{"formula": "freestanding Hf0.5Zr0.5O2 membrane with (110) faces and 6 cation layers, derived from the tetragonal P42/nmc polymorph", "case": "indexed on a 3.6 × 3.6 × 5.2 Å cell, Hf and Zr in alternate planes, in-plane lattice relaxed, with areas as cut, bare", "xc": "r2SCAN+rVV10", "remark": "this method missed its lab check", "relative change in interlayer spacing from the bulk value for cation layers 1 and 2 (layer 1 at the surface, mean of the two faces) [%]": 3.4, "relative change in interlayer spacing from the bulk value for cation layers 2 and 3 (layer 1 at the surface, mean of the two faces) [%]": 1.6, "relative change in interlayer spacing from the bulk value for cation layers 3 and 4 (layer 1 at the surface, mean of the two faces) [%]": 1.2}
{"formula": "CH2CHCH2-precovered Rh(111) (3.0 CH2CHCH2 per nm²) with adsorbed H2", "case": "simulation cell of 1.01 nm² in the surface plane", "xc": "r2SCAN+rVV10//rev-vdW-DF2", "remark": "the same calculation in rev-vdW-DF2 missed its lab check on clean surfaces; an adsorbed state may be short-lived; it may split as it lands; the slab's lower magnetic state isn't used", "energy of adsorption (negative = exothermic) [eV]": -0.50, "ΔE_ads relative to the clean surface (positive = weaker adsorption) [eV]": 0.16}
{"formula": "aqueous Si–N bond hydrolysis in the silicon nitride model cluster Si(NH2)2F-NHSiH3 with assistance from H2PO4⁻", "case": "associative alternative to the lowest reaction path identified, at 1 M etchant with 3 more explicit waters", "xc": "ωB97M-V/SMD//B3LYP-D4", "remark": "this method missed its lab check; ωB97M-V's Si-N barriers are far below those from measured etch rates", "largest free energy barrier at 25 °C measured from the reactants or any preceding minimum [kJ/mol]": 49.9}
{"formula": "gas-phase dissociative ionization e⁻ + RhMe(CO)3 → Rh(CO)3⁺ + CH3 + 2 e⁻", "xc": "CCSD(T)//ωB97X-D3(BJ)", "remark": "not checked against measurements", "minimum energy thermochemically required for the reaction at 0 K [eV]": 9.89}
{"formula": "khatyrkite (copper dialuminide)", "case": "relaxed using the r2SCAN functional", "xc": "r2SCAN + Boltzmann transport with a constant relaxation time", "remark": "this method missed its lab check on Hall coefficients for a constant mean free path; a component's sign depends on the scattering that is assumed", "low-field Hall coefficient R0 for H ∥ a at T = 295 K [×10⁻¹⁰ m³/C]": 0.706, "ordinary Hall coefficient R0 in the low-field limit (T = 295 K, H ∥ c, negative for electrons) [×10⁻¹⁰ m³/C]": -0.070, "direction-averaged ordinary low-field Hall coefficient RH at 295 K (negative for electrons) [×10⁻¹⁰ m³/C]": 0.447}
{"formula": "a-SiO2 with a surface OH coverage of 4.1 per nm²", "case": "pinacolborane adsorbed, lateral cell area: 1.45 nm²", "xc": "r2SCAN+rVV10", "remark": "not checked against measurements; one patch of a glass that a learned potential made; the slab has a lower form", "ΔE_ads for the molecularly adsorbed state (negative = stable) [eV]": -1.01}
{"formula": "Ca2N", "sg": "R-3m", "case": "r2SCAN structure", "xc": "LAK + Boltzmann transport with a constant mean free path", "remark": "not checked against measurements; without dispersion, so weakly bound layers or chains may lie too far apart", "three-axis-averaged transverse orbital Δρ/ρ(0) at Bℓ = 100 T nm (ℓ the mean free path) [%]": 0.16, "three-axis-averaged transverse orbital Δρ/ρ(0) at Bℓ = 1000 T nm (ℓ the mean free path) [%]": 13, "longitudinal Lorentz-force magnetoresistance Δρ/ρ0 (three-axis mean, B × mean free path = 100 T nm) [%]": 0.089, "longitudinal Lorentz-force magnetoresistance Δρ/ρ0 (three-axis mean, B × mean free path = 1000 T nm) [%]": 6.9}
{"formula": "wurtzite GaN with Sc on 41.7% of the cation sites", "case": "(0001) film at +1% biaxial strain, one quasi-random Ga28Sc20N48 cell", "xc": "DFT-LDA", "remark": "not checked against measurements", "piezoelectrically stiffened longitudinal sound velocity along the c axis [km s⁻¹]": 6.59}
{"formula": "bare GaAs(110)", "case": "etch step HF(g) → F (on 1 Ga) + H (on 1 As) (HF splitting its H-F bond, starting over Ga and As), 1.35 nm² cell", "xc": "transition-state theory on RPBE//r2SCAN+rVV10", "remark": "not checked against measurements", "log10 of the forward rate per vacant site (s⁻¹) from the gas at a reactant partial pressure of 1 Torr and 250 °C": 2.2, "log10 of the forward rate per vacant site (s⁻¹) from the gas at a reactant partial pressure of 1 Torr and 600 °C": 2.5, "log10 of the rate constant in s⁻¹ for reaction from the adsorbed state at 25 °C": 8.3, "log10 of the rate constant in s⁻¹ for reaction from the adsorbed state at 250 °C": 10.0}
{"formula": "bare a-HfO2 slab", "case": "reaction Hf* + SiF4(g) → [1 Si in Hf's place]* + HfF4(g) at a top Hf atom (originally bonded to 5 O), lateral cell area of 1.19 nm²", "xc": "rev-vdW-DF2//r2SCAN+rVV10", "remark": "not checked against measurements; one patch of a glass that a learned potential made", "conversion reaction energy [eV]": 1.04}
{"formula": "clean CoSi2(111) surface with Si–Co–Si trilayer termination", "case": "surface Co atom (bonded to 7 Si, and to 2 C of the adsorbate; 0.2 Å below the adsorbate-free surface's top heavy atom) beside intact adsorbed hexafluoroacetylacetone (enol), at a coverage of 0.91/nm²", "xc": "PBEsol ΔSCF on r2SCAN+rVV10 geometries", "remark": "its lab check passed, but had no case like this; its calibration, in a metal, may not carry over", "BE(Co 2p3/2) relative to the Fermi edge with single-line experimental calibration [eV]": 778.74}
{"formula": "Nb3Sb", "sg": "Pm-3n", "case": "r2SCAN structure", "xc": "PBEsol + Boltzmann transport with a constant mean free path", "remark": "not checked against measurements", "three-axis-averaged transverse orbital Δρ/ρ(0) at Bℓ = 100 T nm (ℓ the mean free path) [%]": 4.9, "three-axis-averaged transverse orbital Δρ/ρ(0) at Bℓ = 1000 T nm (ℓ the mean free path) [%]": 96, "longitudinal Lorentz-force magnetoresistance Δρ/ρ0 (three-axis mean, B × mean free path = 100 T nm) [%]": 1.3, "longitudinal Lorentz-force magnetoresistance Δρ/ρ0 (three-axis mean, B × mean free path = 1000 T nm) [%]": 13}
{"formula": "gaseous InMe3(PMe3)", "xc": "PBE0-D3(BJ)", "In-L bond length (L bound through C) [Å]": 2.184, "In-L bond length (L bound through P) [Å]": 2.715, "partial charge on the central In from IAO population analysis [e]": 0.76, "central-atom In charge from Bader charge analysis [e]": 1.20}
{"formula": "W(110) (clean surface)", "case": "reaction PhSH → S* + C6H5* + H* (in which further bonds part too; PhSH = benzenethiol), 1.13 nm² slab cell, gas phase at 10 Pa", "xc": "transition-state theory on optB88-vdW//r2SCAN+rVV10", "remark": "r2SCAN+rVV10 missed its lab check on sticking probabilities; a lower path may exist; with estimated vibrations", "decadic logarithm of the rate coefficient in s⁻¹ for reaction out of the adsorbed state at 250 °C": 9.3}
{"formula": "clean (100)-oriented TiN surface", "case": "reaction Mo(MeCp)(CO)2(NO) → O* + C8H7MoNO2* (Mo(MeCp)(CO)2(NO) = dicarbonyl(methylcyclopentadienyl)(nitrosyl)molybdenum) at a full inhibitor layer of bis(dimethylamino)dimethylsilane (bound by SiMe2(NMe2)2 → SiC4H12N* + C2H6N*; 1.1 per nm²), lateral cell area: 1.78 nm²", "xc": "r2SCAN+rVV10", "remark": "its electronic state is in doubt", "Bader charge on the reacting Ti atom in the transition state [e]": 1.95, "Bader charge on the reacting N atom in the transition state [e]": -0.80, "Bader charge on the reacting O atom in the transition state [e]": -0.84}
{"formula": "the gas-phase dissociative electron attachment e⁻ + TaH → Ta⁻ + H", "xc": "CCSD(T)//ωB97X-D3(BJ)", "remark": "not checked against measurements; includes a large, rough spin-orbit shift; a ground state's spin is unsure; an atom's spin-orbit lowering may be too small", "minimum energy thermochemically required for the reaction at 0 K [eV]": 2.38}